Task: estimate the r2SCAN result for F substituting for N (site 3 of 8) in Cr2WMoN4 in P3m1 (4.17% F).
Answer: length of lattice vector a 2.801 Å, unit-cell edge length c 21.70 Å, average distance from the dopant site to its 6 nearest neighbors 2.309 Å and change in cell volume per atom 1.335 %

Q: What does r2SCAN give for Hf2Nb4CN5 in P3m1?
A: The length of lattice vector a is 3.045 Å and the unit-cell edge length c is 16.54 Å.